DFT results

formula, symmetry, functional, result
melilite-type Er₂Be₂GeO₇, -, DFT (r2SCAN), root-mean-square displacement of Er along one axis at 0 K 0.030 angstrom; root-mean-square displacement of Be along one axis at 0 K 0.056 angstrom; root-mean-square displacement of Ge along one axis at 0 K 0.033 angstrom; root-mean-square displacement of O along one axis at 0 K 0.053 angstrom
Dy3Ni13B2, P6/mmm, DFT (r2SCAN), root-mean-square displacement of Dy along one axis at 0 K 0.033 angstrom; root-mean-square displacement of Ni along one axis at 0 K 0.041 angstrom; root-mean-square displacement of B along one axis at 0 K 0.058 angstrom
CdGa₂SnAs₄, "I4̄2m, No. 121", r2SCAN+rVV10, root-mean-square displacement of Cd along one axis at 0 K 0.044 angstrom; root-mean-square displacement of Ga along one axis at 0 K 0.045 angstrom; root-mean-square displacement of Sn along one axis at 0 K 0.038 angstrom; root-mean-square displacement of As along one axis at 0 K 0.042 angstrom
1T-ZrTe2, P-3m1, r2SCAN+rVV10, root-mean-square displacement of Zr along one axis at 0 K 0.042 angstrom; root-mean-square displacement of Te along one axis at 0 K 0.038 angstrom
CaSnO₃, "Pnma, No. 62", DFT (r2SCAN), root-mean-square displacement of Ca along one axis at 0 K 0.048 angstrom; root-mean-square displacement of Sn along one axis at 0 K 0.029 angstrom; root-mean-square displacement of O along one axis at 0 K 0.057 angstrom
CdP₄, "P2₁/c, No. 14", DFT (r2SCAN), root-mean-square displacement of Cd along one axis at 0 K 0.052 angstrom; root-mean-square displacement of P along one axis at 0 K 0.050 angstrom
BiTeSe, "C2/m, No. 12", r2SCAN+rVV10, root-mean-square displacement of Bi along one axis at 0 K 0.040 angstrom; root-mean-square displacement of Te along one axis at 0 K 0.042 angstrom; root-mean-square displacement of Se along one axis at 0 K 0.046 angstrom
Ba₂Zn₂As₂O, "C2/m, No. 12", DFT (r2SCAN), root-mean-square displacement of Ba along one axis at 0 K 0.040 angstrom; root-mean-square displacement of Zn along one axis at 0 K 0.047 angstrom; root-mean-square displacement of As along one axis at 0 K 0.043 angstrom; root-mean-square displacement of O along one axis at 0 K 0.067 angstrom